Calculated properties

At the MS1 level, Au6CaLa5 (space group Immm) shows a N(E) within ~0.4 eV of EF of 0.720 states/eV per atom.

At the DFT-PBEsol level, Hf substituting for Zr in Zr3Mo3N4 (space group R32) (1 in 12) shows a N(E) within ~0.4 eV of EF of 0.498 states/eV per atom.

According to HISS, a substitutional In impurity at the Zn site in CaGa3Zn2 (space group P6/mmm) (1 in 12) has a N(E) within ~0.4 eV of EF of 0.290 states/eV per atom.

According to r²SCAN+SOC, Hf2RhV3 (space group R-3m) has a N(E) within ~0.4 eV of EF of 0.796 states/eV per atom.

According to DFT-r2SCAN, a substitutional Au impurity at the Mn site in Cu3Au-type MnNi3 (1 in 8) has a N(E) within ~0.4 eV of EF of 0.731 states/eV per atom, a spin polarization ratio near the Fermi energy of -40.82 %, a net spin magnetic moment per cell of 41.01 μB and a maximum spin magnetic moment on a single atom of 3.662 μB.

At the DFT-PBEsol level, B3Fe7 (space group P63mc) shows a N(E) within ~0.4 eV of EF of 0.894 states/eV per atom, a spin polarization ratio near the Fermi energy of -10.09 % and a maximum spin magnetic moment on a single atom of 1.796 μB.

At the DFT-PBEsol level, In substituting for Au in CuAuSn (space group I4/mmm) (1 in 10) shows a N(E) within ~0.4 eV of EF of 0.310 states/eV per atom.

According to BEEF-vdW, a neutral In vacancy in Sc4InGaN2 (space group P-6m2) (32-atom cell) has a N(E) within ~0.4 eV of EF of 0.569 states/eV per atom.

According to DFT-PBEsol, a substitutional F impurity at the B site in alpha-molybdenum diboride (1 in 16) has a N(E) within ~0.4 eV of EF of 0.439 states/eV per atom.

At the AM05 level, a substitutional Co impurity at the Au site in A15 AuV3 (1 in 8) shows a N(E) within ~0.4 eV of EF of 1.391 states/eV per atom.

According to rMS-RPBEl, In substituting for Al in LaPd2Al3 (space group P6/mmm) (16.7% In) has a N(E) within ~0.4 eV of EF of 0.469 states/eV per atom.

At the DFT-r2SCAN level, a neutral Ru vacancy (13-fold site) in Ge2NbRu3 (space group P4/mmm) (24-atom cell) shows a N(E) within ~0.4 eV of EF of 0.603 states/eV per atom.

According to optB88-vdW, In3Ti5 (space group Cmmm) has a N(E) within ~0.4 eV of EF of 1.263 states/eV per atom.

According to DFT-PBEsol, a neutral Sc vacancy in Y3Sc3IrTe2 (space group P31m) (27-atom cell) has a N(E) within ~0.4 eV of EF of 0.912 states/eV per atom.

At the HSE12 level, a neutral Te vacancy (site 3 of 3) in Hf2NbS3Te3 (space group P3m1) (36-atom cell) shows a N(E) within ~0.4 eV of EF of 0.351 states/eV per atom.

According to DFT-HSE06, Zn substituting for Co in NbCoB2 (space group Pnma) (1 in 8) has a N(E) within ~0.4 eV of EF of 0.295 states/eV per atom.